Computed values

Si: the Si(001) surface with 1 As, 2 P and 2 H added, structure 01b88a by PBEsol -> energy from the start -0.05 eV